(0001)-oriented wurtzite Al₀.₆₇Sc₀.₃₃N between shorted (110)-oriented tungsten electrodes, 8 cation planes thick, ordered alloy with zigzag chains of the rarer cation, bcc W strained to fit the film, abrupt single-domain model, with 1/3 N removed for each outermost cation at its top interface, at the bottom electrode | PBEsol on r2SCAN+rVV10 geometries (remark: the same calculation in r2SCAN+rVV10 missed its lab check; includes any change in the interface's bonding) | change in the interfacial barrier E_C − E_F on ferroelectric switching (P away from minus toward the electrode) -0.46 eV
wurtzite ZnO(0001) film sandwiched between Ti-terminated TiN(111) electrodes under short-circuit conditions, 8 cation planes thick, rock-salt TiN strained to fit the film, single domain | r2SCAN+rVV10 (remark: this method missed its lab check; an interface reacted; sensitive to the k-mesh; carriers spilled into the film in r2SCAN+rVV10, so barriers and fields reflect a pinned band edge, not the interface; includes any change in the interface's bonding) | change in the interfacial barrier E_C − E_F on ferroelectric switching (P away from minus toward the electrode) -0.51 eV | effective screening length λ_eff -0.026 Å
a shorted capacitor of tetragonal (P4mm) PbZr0.5Ti0.5O3 (001) between Co-ended CoAl(001) electrodes, 16 cation planes thick, ending in (Zr,Ti)O2 below and PbO above, ordered alloy, CsCl-type CoAl strained to fit the film, abrupt single-domain model, at the top electrode | spin-polarized r2SCAN+rVV10 on geometries relaxed without spin (remark: the same calculation in r2SCAN+rVV10 missed its lab check; sensitive to spin; a band edge is near the Fermi level in r2SCAN+rVV10, so carriers may spill into the film; includes any change in the interface's bonding) | change in the interfacial barrier E_C − E_F on ferroelectric switching (P away from minus toward the electrode) 0.54 eV
a shorted capacitor of polar (Pca21) Hf0.5Zr0.5O2 (001) between Mo(110) electrodes, 8 cation planes thick, ordered alloy, bcc Mo strained to fit the film, abrupt single-domain model, polarization counted from cubic fluorite, with Mo in place of all the outermost cations and 1 O added for each outermost cation at its top interface, at the bottom electrode | r2SCAN+rVV10 (remark: this method missed its lab check; sensitive to spin; includes any change in the interface's bonding) | change in the interfacial barrier E_C − E_F on ferroelectric switching (P away from minus toward the electrode) 0.22 eV | effective screening length λ_eff 0.020 Å